Simulation summary

Calculations on Co1 Hf1 In1 Pd1 in No. 216 with GGA-PBEsol (remark: doubtful: the average over energy may be far from the value at the Fermi level itself, and can even change the other way) yield a spin polarisation near the Fermi level of -9.64 %.
Calculations on Al4 Cu3 Mn1(110) surface in No. 123 (slab thickness = 4.1 Å) with GGA-PBEsol (remark: doubtful) yield a spin polarisation near the Fermi level of -23.49 %.
Calculations on a Sm-for-Y substitution (Sm(Y)) in Ga1 Sc1 Y1 in No. 129 (1 of 8 replaced) with HSE yield a spin polarisation near the Fermi level of 43.79 % and a largest spin moment on one atom of 5.354 μB.
Calculations on a neutral missing Zr atom (v(Zr)) in Ca1 Fe4 Si4 Zr1 in No. 123 (periodic cell with 40 atoms) with GGA-PBEsol yield a spin polarisation near the Fermi level of -23.39 % and a largest spin moment on one atom of 0.646 μB.
With r²SCAN, we obtain for Ir3 Ti4 V1(100) surface in No. 139 (slab thickness = 4.3 Å) a spin polarisation near the Fermi level of -2.79 % and a largest spin moment on one atom of 2.507 μB.
Calculations on the (001) surface of VAl12 in Im-3 (7.5 Å film) with LDA yield a spin polarisation near the Fermi level of 2.25 % and a largest spin moment on one atom of 0.865 μB.
With vdW-DF-cx, we obtain for Au5 Cu1 Mn1 in No. 123 (remark: doubtful) a spin polarisation near the Fermi level of -25.01 %.
Calculations on a vanadium-for-Ti substitution (site 1 of 2) in Sn1 Ti3 in No. 139 (1 of 27 replaced) with r²SCAN yield a spin polarisation near the Fermi level of 11.14 %, a net spin moment of the cell of 1.678 μB and a largest spin moment on one atom of 2.211 μB.
With GGA-PBEsol, we obtain for a substitutional Fe atom (Fe(Sn)) in α-Sn in No. 227 (3.12% Fe doping) (remark: doubtful) a spin polarisation near the Fermi level of -13.64 % and a net spin moment of the cell of 3.986 μB.
Calculations on Co1 Ni2 Zn1(100) surface in No. 139 (slab thickness = 7.1 Å) with GGA-PBEsol (remark: doubtful) yield a spin polarisation near the Fermi level of -73.60 %.
Calculations on Mn2 Si2 Y1(100) surface in No. 139 (slab thickness = 3.8 Å) with HSE (remark: doubtful) yield a spin polarisation near the Fermi level of 1.34 %.
Calculations on Fe3 Li1 O12 Sr4 in No. 229 with HSE (remark: doubtful) yield a spin polarisation near the Fermi level of -41.03 %.
With LDA, we obtain for Co2 Fe1 Ge1 in No. 221 (remark: doubtful) a spin polarisation near the Fermi level of -56.61 %.
With r²SCAN, we obtain for Fe substituting for Mo in WMo2Cr in P4/mmm (1 in 16) a spin polarisation near the Fermi level of 13.09 % and a largest spin moment on one atom of 2.869 μB.
Calculations on Co4 Ir3 Pt1(110) surface in No. 99 (slab thickness = 3.7 Å) with GGA-PBEsol yield a spin polarisation near the Fermi level of -25.38 % and a largest spin moment on one atom of 1.891 μB.
Calculations on a Pd-for-Zn substitution (Pd(Zn)) in tetragonal spinel ZnV2O4 (1 of 4 replaced) with r²SCAN (remark: not the ground state) yield a spin polarisation near the Fermi level of 99.94 %, a net spin moment of the cell of 14 μB and a largest spin moment on one atom of 1.577 μB.
Calculations on Bi1 Gd1 in No. 225 with r²SCAN (remark: doubtful) yield a spin polarisation near the Fermi level of 46.00 %.
Calculations on Al5 Fe1 Ga1 Y2 in No. 107 with LDA (remark: doubtful) yield a spin polarisation near the Fermi level of -13.87 %, a largest spin moment on one atom of 0.480 μB and an orbital moment of the most magnetic element of 0.031 μB.
Calculations on a Sb-for-P substitution (Sb(P)) in N2 P1 U2 in No. 164 (1 of 6 replaced) with HSE yield a spin polarisation near the Fermi level of 95.89 %, a net spin moment of the cell of 18 μB and a largest spin moment on one atom of 1.259 μB.
Calculations on Co2 Ni1 Pd1(100) surface in No. 119 (slab thickness = 3.6 Å) with GGA-PBEsol (remark: doubtful) yield a spin polarisation near the Fermi level of -71.88 %.
With GGA-PBEsol, we obtain for a Lu-for-U substitution (Lu(U)) in Ru1 Si1 U1 in No. 62 (1 of 8 replaced) a spin polarisation near the Fermi level of 21.28 %, a net spin moment of the cell of 6.912 μB and a largest spin moment on one atom of 1.228 μB.
Calculations on RuCo2NiAl4 in C2 with r²SCAN (remark: doubtful: the cells may be in different spin or electronic states, so their differences needn't come from the stated change) yield a spin polarisation near the Fermi level of 4.66 % and a largest spin moment on one atom of 0.787 μB.
With r²SCAN+rVV10, we obtain for a Fe-for-Co substitution (Fe(Co)) in Co1 Cr3 Nb2 in No. 166 (1 of 4 replaced) a spin polarisation near the Fermi level of 0.11 % and a largest spin moment on one atom of 2.513 μB.
With HISS, we obtain for a neutral Co-on-Hf antisite in HfZrCoSi2 in C2/m (30-atom cell) a spin polarisation near the Fermi level of 2.98 %, a net spin moment of the cell of 8.875 μB and a largest spin moment on one atom of 1.931 μB.